At the DFT (r2SCAN) level, Ta6CN2 in P-31m shows a lowest optical phonon frequency at Γ of 119 1/cm and a maximum zone-center phonon frequency without the nonanalytic correction of 694 1/cm.
According to r2SCAN+D4, alpha-Hg2MoO4 in C2/c has a lowest optical phonon frequency at Γ of 46 1/cm, a top of the phonon spectrum at Γ with the LO–TO correction applied of 903 1/cm and a total (electronic + ionic) dielectric constant normal to the layers of 12.36.
At the r2SCAN+U level, orthorhombic CaVO3 in Pnma shows a lowest optical phonon frequency at Γ of 119 1/cm.
According to r2SCAN+rVV10, GdBiTe3 in No. 160 has a lowest optical phonon frequency at Γ of 37 1/cm.
According to r2SCAN+rVV10, BiGe3Te6 in No. 11 has a lowest optical phonon frequency at Γ of 20 1/cm and a maximum zone-center phonon frequency without the nonanalytic correction of 180 1/cm.
According to r2SCAN+rVV10, BiAsS3 in No. 62 has a lowest optical phonon frequency at Γ of -41 1/cm and a top of the phonon spectrum at Γ with the LO–TO correction applied of 371 1/cm.
According to r2SCAN+rVV10, Cs2Sr3Cl8 in No. 12 has a lowest optical phonon frequency at Γ of 33 1/cm and a top of the phonon spectrum at Γ with the LO–TO correction applied of 239 1/cm.
At the r2SCAN+rVV10 level, Si4AsTe5 in No. 71 shows a lowest optical phonon frequency at Γ of -100 1/cm and a maximum zone-center phonon frequency without the nonanalytic correction of 256 1/cm.
According to r2SCAN+rVV10, Ge2AsTe6 in C2/c has a lowest optical phonon frequency at Γ of 36 1/cm and a maximum zone-center phonon frequency without the nonanalytic correction of 178 1/cm.
According to r2SCAN+rVV10, ZnGaPS in No. 160 has a lowest optical phonon frequency at Γ of 76 1/cm and a top of the phonon spectrum at Γ with the LO–TO correction applied of 407 1/cm.
According to DFT (r2SCAN), niobium hemicarbide in No. 164 has a lowest optical phonon frequency at Γ of 158 1/cm and a maximum zone-center phonon frequency without the nonanalytic correction of 614 1/cm.
According to lattice dynamics at Γ (perturbation theory in HSE06+D3, with r2SCAN's k-mesh correction), CdGaSbTe in No. 31 has a lowest optical phonon frequency at Γ of 31 1/cm and a maximum zone-center phonon frequency without the nonanalytic correction of 237 1/cm.
According to DFT (r2SCAN), Lu17MnAl6O36 in No. 1 has a lowest optical phonon frequency at Γ of 75 1/cm and a maximum zone-center phonon frequency without the nonanalytic correction of 700 1/cm.
According to DFT (r2SCAN), Hf5Al3C in P63/mcm has a lowest optical phonon frequency at Γ of -23 1/cm and a maximum zone-center phonon frequency without the nonanalytic correction of 676 1/cm.
At the r2SCAN+D4 level, cadmium telluromolybdate in No. 113 shows a lowest optical phonon frequency at Γ of 44 1/cm, a top of the phonon spectrum at Γ with the LO–TO correction applied of 979 1/cm and a total (electronic + ionic) dielectric constant normal to the layers of 7.48.
According to r2SCAN+U, knebelite (MnFeSiO4) has a lowest optical phonon frequency at Γ of 62 1/cm.